HfTe₃ (space group P2₁/m) / rev-vdW-DF2 / ρ_calc: 8.10 g/cm³ / formation energy ΔEcp relative to the most competing phases: -6 meV atom⁻¹ / total density of states (TDOS) at EF: 0.33 per eV per atom
(116) TiAl3-type VPd₃ surface / r2SCAN / surface energy γ: 1.90 J/m²